formula	symmetry	system	functional	remark	result
initially unpassivated, dimerized silicon (100) in the buckled p(2×2) structure, after taking up 3.4 HF per nm² by adsorption	-	removal of one surface atom as SiF(g), 1.18 nm² slab cell	rev-vdW-DF2//r2SCAN+rVV10	not checked against measurements; an upper bound	energy of removal at the most favourable site found, using surface ligands where any are needed 5.75 eV
beta-Si3N4	-	silver interstitial (Ag_i), overall spin moment 0 μB when the defect charge is +1, 1 μB when it is 0	DD-r2SCAN	such values missed their lab check	vertical PL energy, conduction band electron captured by the defect at q = +1 0.92 eV; E_opt (vertical), electron photoionization to the conduction band from charge 0 2.64 eV; vertical PL energy, valence band hole captured by the defect at q = 0 4.31 eV; vertical optical ionization energy, hole to the valence band, initial charge state +1 6.03 eV
Nb_W in free-standing monolayer 2H-WS2 under 4% biaxial tensile strain	-	-	HSE06 hybrid DFT	a lower bound, as the guest's own compounds aren't counted; not checked against measurements	formation energy at q = 0 under tungsten-rich conditions with body-centered cubic niobium as the Nb source -1.22 eV; formation energy at q = 0 under sulfur-rich conditions with body-centered cubic niobium as the Nb source -3.80 eV
saddle point for the gas-phase TaBr5 + SiH2Cl2 → Ta(SiHCl2)Br4 + HBr silylation reaction	-	reaction path with spin multiplicity 1	ωB97X-D3(BJ)	-	interatomic distance R(Ta-Br) of the cleaving bond 2.84 Å; Ta-Br Mayer bond order (breaking bond) 0.48; interatomic distance R(H-Si) of the cleaving bond 2.05 Å; H-Si Mayer bond order (breaking bond) 0.11; bond-forming Ta···Si distance 2.74 Å; MBO of the forming Ta–Si bond 0.77
Pca2₁ HfO2 with 3.12% Mg on cation sites, compensated by vacancies on 1.56% of O sites	-	(001) thin film, in-plane biaxial strain +1%, one Hf31MgO63 quasirandom supercell, homogeneous ferroelectric switching along the polar/spacer layer-exchange path	HSE06 on r2SCAN+rVV10 geometries	not checked against measurements	polarization switching barrier 30.8 meV per formula unit
Si–O bond-breaking step in the wet etching of SiO2 (modeled by the Si(OH)3-OSi(OH)3 cluster) by CH3COOH(aq)	-	associative pathway, 3 additional explicit waters, etchant concentration 1 mol/L	ωB97M-V/SMD//B3LYP-D4	this method missed its lab check; the change with temperature is unreliable	Δ‡G at 80 °C (greatest increase from the reactants or any preceding local minimum) 84.7 kJ mol⁻¹; log₁₀(k_TST/s⁻¹) per bond (80 °C, [etchant] = 1 M) 0.3
two-atom system of uncharged Ne and Hg in free space	-	lowest electronic state identified	scalar-relativistic r2SCAN	-	HOMO energy at 0.25 Å -2.07 eV; HOMO energy at 0.3 Å -2.64 eV; HOMO energy at 0.35 Å -3.19 eV; HOMO energy at 0.4 Å -3.95 eV; HOMO energy at 0.45 Å -4.26 eV; HOMO energy at 0.5 Å -5.09 eV
the second transition state in the aqueous cleavage of the B-O bond of B(OH)2-OSi(OH)3 (a cluster model of borosilicate glass) by HF2⁻ with NH4⁺	-	3 further explicit waters, etchant at 1 mol/L, its parts already together, associative path; at this point: 2 H transfers	B3LYP-D4/C-PCM	-	length of the B–O bond to the leaving group 1.557 Å; imaginary-mode frequency νi (magnitude) 551 1/cm
gas-phase dissociative ionization e⁻ + GeMe3Cl → GeMe3⁺ + Cl + 2 e⁻	-	-	CCSD(T)//ωB97X-D3(BJ)	not checked against measurements	thermodynamic energy threshold E_thr at 0 K 10.83 eV
interstitial N at the Σ7 (321)[-111] symmetric tilt grain boundary in CsCl-type RuAl	-	1 solute atom per 1.00 nm²	RPBE	not checked against measurements	energy of the solute at its most stable segregation site minus that at an interstitial site in bulk RuAl -0.70 eV
amorphous In-Ga-O with In:Ga = 2:1	-	In atom (with a share of the trapped electrons; neighbours O at 2.17, 2.19, 2.22 and 2.29 Å; nearest metal In at 2.97 Å; 3.59 Å from the defect) at interstitial H (charge -1; as a hydroxyl; nearest metals In at 2.4 Å, In at 2.6 Å, In at 2.7 Å, In at 2.8 Å and Ga at 3.1 Å)	r2SCAN ΔSCF	not checked against measurements; a learned potential made the glass; metals trap two of the electrons, and in HSE06 such forms are almost never as stable as charge +1; without the cell's charged background, about 0.2 eV higher per unit of positive charge	In 3d chemical shift in binding energy, referenced to the average of all In sites in the defect-free film -0.34 eV
monoclinic InGaZnO4	P2/m	nitrogen-vacancy pair (N_O–Va_O), cation-ordered, O sites with 2 Ga + 2 Zn (mean 2.03 Å) and 3 In + 1 Zn (mean 2.12 Å) neighbours, moment 0 μB in charge state +3 and 1 μB in charge state +2	HISS	one charge is never the lowest (negative U); the pair isn't bound at some charges	generalised configuration coordinate offset ΔQ between the +3 and +2 charge states 9.84 amu^½ Å; maximum ionic displacement between the +3 and +2 charge states 1.71 Å
orthorhombic Al2Ti	Cmmm	V_Al-V_Ti divacancy, in the setting with a < b	r2SCAN meta-GGA	this method missed its lab check on diffusion in compounds; a lower path may exist; uses lower magnetic states in which it wasn't relaxed	Q∥c (formation plus migration), stoichiometric crystal at 300 °C 4.86 eV
monoclinic (P21/c) ZrO2 with Se on 6.25% of the anion sites	-	fully relaxed Zr32O60Se4 supercell	DFT (PBEsol)	-	εr^S (static, mean) 24.7; smallest principal value of εr^S (static) 19.6; middle principal static relative permittivity at fixed strain 26.9; largest principal static dielectric constant at fixed strain 27.4
pristine molybdenum (110) substrate	-	C atom (in C6H14N; bonded to 3 H and C; one of 4 alike) of the adsorbed product of the step SiH3(NiPr2) → SiH3* + NiPr2*, coverage 0.89 × 10¹⁴ cm⁻²	RPBE ΔSCF on r2SCAN+rVV10 geometries	not checked against measurements; the product may have lower forms	EB(C 1s) + Φ(adsorbate-free surface) − EB(C 1s, C bonded to 3 H and C in SiH3(NiPr2) gas) -0.84 eV
fluorinated rutile SnO2(110), with 9.3 F per nm²	-	reaction Sn* + 4 F* + Al(CH3)3(g) → Sn vacancy + SnF3(CH3)(g) + AlF(CH3)2(g) at a top Sn atom (originally bonded to 5 O and 1 F), 1.29 nm² cell	rev-vdW-DF2//r2SCAN+rVV10	r2SCAN+rVV10 missed its lab check on which materials etch; sensitive to the slab's thickness	overall reaction energy per atom removed 2.80 eV
wurtzite ZnO with Li on 8.33% of the cation sites and Al on 8.33% of the cation sites	-	stress-free, one quasi-random Zn40Li4Al4O48 cell	DFT (PBEsol)	not checked against measurements	a-axis length 3.210 Å; c-axis lattice parameter 5.164 Å
the gas-phase dissociation ZnCl(NiPr2)⁺ → Zn(NiPr2) + Cl⁺	-	-	ωB97M-V//ωB97X-D3(BJ)	not checked against measurements	energy change on dissociation at 0 K 10.16 eV
Al0.75Sc0.25N (wurtzite), B content 8.33% of cation sites	-	(0001)-oriented film at +2% biaxial strain, single Al32Sc12B4N48 special quasirandom structure	r2SCAN meta-GGA	the same calculation in r2SCAN+rVV10 missed its lab check	thickness-extensional coupling factor squared, k_t² 24.1 %
B-Ta2O5	C2/c	Mo on Ta's site	DD-RSH-CAM	-	highest stable charge state 1 e
reaction Ru(tmm)(CO)3* + O* → Ru(tmm)(CO)2* + CO2* on Ru(0001) precovered with 5.0 O per nm²	-	1.59 nm² cell, tmm: trimethylenemethane	rev-vdW-DF2	this method missed its lab check on clean surfaces' barriers	ETS − EIS, with the reactants adsorbed separately as the initial state 1.34 eV
an isolated pair of neutral B and Xe atoms	-	lowest electronic state found	scalar-relativistic r2SCAN	-	HOMO energy at 2.8 Å -4.16 eV; HOMO energy at 3 Å -4.28 eV
tetragonal P42/nmc ZrO2 co-doped with Sc on 3.12% of cation sites and Cl on 1.56% of anion sites	-	fully relaxed, single Zr31ScO63Cl SQS	r2SCAN+rVV10	-	V per cation 34.17 Å³
the second intermediate in the aqueous cleavage of the Si-Si bond of SiH2(OH)-Si(OH)3 (a cluster model of silicon) by HF	-	3 further explicit waters, etchant at 1 mol/L, associative path; at this point: with the bond broken and a new group on the center	B3LYP-D4/C-PCM	-	distance between the central Si and the leaving Si 4.090 Å; d(Si–F) of the new bond 1.638 Å; entering group–reaction centre–leaving group bond angle 92 deg
OH-covered SiO2 (101) surface (α-cristobalite model) with 4.9 (Si-O)3Si-OH groups per nm²	-	etch step (*O)2(*S)SiF + HF(g) + HF(g) → (*O)(*S)SiF2 + *OH + HF(g) (HF breaking the Si-O back bond, with a second HF as the proton's relay; S in place of one of the site's O neighbours), 1.63 nm² slab cell	ωB97M-V//r2SCAN+rVV10	not checked against measurements	total binding energy of the two co-adsorbed molecules before reaction (negative if bound) -1.19 eV; ΔEr from isolated reactants to desorbed products 0.15 eV; energy of reaction at the most favorable site found, from isolated reactants to desorbed products -0.29 eV; ΔE from separated reactants to adsorbed products, prior to desorption -0.41 eV
CoSi	P213	Ir on Si's site	DFT (PBEsol)	not checked against measurements; it's magnetic in only some functionals	relative formation energy of Ir (most stable site = 0) under extreme Co-rich conditions, at which a native defect forms at no energy cost 0.32 eV; relative formation energy of Ir (most stable site = 0) under extreme Si-rich conditions, at which a native defect forms at no energy cost 4.39 eV; formation energy above that of the most favorable Ir site, for chemical potentials at the middle of their allowed range 2.36 eV
C2H4 adsorbed on C-precovered Ir(111) with 3.9 C atoms per nm²	-	slab cell with a surface area of 1.03 nm²	rev-vdW-DF2	the search may have missed a lower arrangement of the layer	Bader charge on the adsorbate (net) -0.07 e; ΔWF on adsorption -0.36 eV; top harmonic vibrational frequency of the adsorbed species 3047 1/cm
tetragonal (P42/nmc) ZrO2 co-doped with Gd on 6.25% and Ga on 6.25% of the cation sites, with compensating vacancies on 3.12% of the O sites	-	fully relaxed, single Zr28Gd2Ga2O62 SQS	DFT-LDA	the same calculation in r2SCAN+rVV10 missed its lab check	εr^S (static, mean) 30.5; smallest principal value of εr^S (static) 26.8; middle principal static relative permittivity at fixed strain 28.5; largest principal static dielectric constant at fixed strain 36.1
C	Fd-3m	interstitial C next to interstitial H, charge 0, spin 1/2, about Cs symmetry, nucleus: C with 1 H at 1.01 Å and 3 C at 1.32 to 1.44 Å, part of the defect, 1.32 Å from the atom with the most spin	PBEsol on HSE06 geometries	-	isotropic HFCC for ¹³C -20.0 MHz; dipolar part of the ¹³C hyperfine interaction, (A∥ − A_iso)/2 -2.51 MHz; Voronoi atomic spin population ρ 0.009 electrons
anatase TiO2	-	nickel interstitial (Ni_i)	r2SCAN with HSE06 band edges	a lower state may be missing; less sure for a partly filled d or f shell; the host's gap is unsure	(4+/3+) charge transition level above the VBM 0.94 eV; (4+/3+) charge transition level below the CBM 2.69 eV; (3+/2+) charge transition level above the VBM 1.72 eV; (3+/2+) charge transition level below the CBM 1.91 eV; (2+/1+) charge transition level above the VBM 2.85 eV; (2+/1+) charge transition level below the CBM 0.78 eV
amorphous indium gallium zinc oxide with an atomic ratio of In:Ga:Zn = 2:1:2	-	In atom (bonded to 5 O at 2.06 to 2.34 Å), defect-free, melt-quenched sample 4	HSE06 on r2SCAN geometries	such values missed their lab check, which had only other elements; a learned potential made the glass	¹¹⁵In nuclear quadrupole coupling constant (C_Q) -202 MHz
clean Si(001)-2×1, with its top layer of Sb	-	reaction N (adatom) + Sb (top layer) → N (top layer) + Sb (adatom) (an adatom's exchange into the top layer), 2.36 nm² cell	transition-state theory on rev-vdW-DF2//r2SCAN+rVV10	not checked against measurements	log10 k (s⁻¹) for barrier crossing starting from an intermediate, 400 °C 8.8; log10 k (s⁻¹) for barrier crossing starting from an intermediate, 600 °C 9.6; log10 k (s⁻¹) for barrier crossing starting from an intermediate, 800 °C 10.2; log10 k (s⁻¹) for barrier crossing starting from an intermediate, 1000 °C 10.6